{"formula": "bare Ge(100) slab with p(2×2) dimer buckling", "case": "surface Ge atom (bonded to 3 Ge, and to Zr of the adsorbate; 0.3 Å below the adsorbate-free surface's top heavy atom) beside the adsorbed product of the step Zr(NMe2)4 → Zr(NMe2)3* + NMe2*, coverage 0.78 × 10¹⁴ cm⁻²", "xc": "r2SCAN on r2SCAN+rVV10 geometries", "remark": "the product may have lower forms", "Bader charge of Ge (ground state) [e]": -0.33, "Bader charge of Ge (with the core hole, counting its charge) [e]": -0.60}